Computed values

Compound, Symmetry, System, Functional, Remark, Result
Co4PdNi, #8, -, hybrid DFT (HSE06), -, net spin moment 1.5 Bohr magnetons per atom
TiTaCo, Fmmm, -, DFT (r2SCAN), -, maximum first-shell Co–neighbour separation r_max 2.571 angstrom
vanadium dioxide (VO2), #42, -, LDA+U, -, density of states N(E) averaged over approximately EF ± 0.2 eV 0.092 states/eV per atom; spin polarization around the Fermi energy 99.97 %; max. atomic spin moment ms 0.913 μ_B
C14H16Ag2N6O8, P-1, -, evGW@r2SCAN, -, theoretical direct band gap 6.194 eV
PbSnTe2, #123, -1.5% (001) biaxial strain, DFT (PBEsol), -, atomic volume 31 A^3/atom
C26H8Br2F14N2O4, P-1, -, HSE06+D3, doubtful, mh* (harmonic average over directions) 4.907 mₑ
Na5HF4, C2/m, +1% biaxial strain in the (010) plane, hybrid DFT (HSE06), -, "theoretical direct band gap 6.683 eV; E(ε) − E(0) 0.543 meV/atom; average in-plane normal stress (+ tensile, − compressive) 0.893 GPa"
LaGdH2I4, #12, -, HSE03, -, mh* (harmonic average over directions) 1.190 mₑ; max. atomic spin moment ms 6.974 μ_B
WGeO4, #113, -, DFT (r2SCAN), -, atomic volume 10 A^3/atom
Fr3HBr2, P-3m1, on the lattice of Fr3HCl2, HSEsol, -, bulk elastic modulus 16 GPa
Pt4MgGa5, #8, -, HSEsol, -, density of states N(E) averaged over approximately EF ± 0.2 eV 0.211 states/eV per atom
IrPtPd4Au2, I4/mmm, -, hybrid DFT (HSE06), -, atomic volume 15 A^3/atom
Hf2O, #164, -, WC, -, formation enthalpy -1.8 eV/atom
Hf3PtS8, P-3m1, -, rSCAN, -, mh* (harmonic average over directions) 1.109 mₑ
La2BiAsO4Te2, #38, -, DFT (r2SCAN), without LO-TO splitting, ω_max(Γ) 545 cm^-1
Ni3Cu5, P4mm, -, PET-OMat-S (machine-learned potential), -, lowest optical phonon frequency at Γ (imaginary shown as negative) 135.5 cm^-1